First-principles data

otherwise H-terminated Si(110), band of the Si-H stretch of SiH bonded to three Si (one mode per cell) at the reacting site before the step SbH3(g) → SbH2* + H* (at two bonded surface atoms (bare Si and bare Si)), lateral cell size 1.3 nm² by rev-vdW-DF2 -> average bond length for the stretching mode 1.506 Å
amorphous SiO2 with a surface OH density of 4.1 nm⁻², band of the O-H stretch of hydrogen-bonded OH bonded to Si (the lower in wavenumber of 2 such; one mode per cell) at the reacting site before the step O-H* + O-SiCl3* → (O)2SiCl2* + HCl (earlier: SiCl4 binds at O-H and loses Cl as HCl), lateral cell size 1.5 nm² by DFT-PBEsol (remark: one small patch, and a learned potential made the glass) -> average bond length for the stretching mode 0.997 Å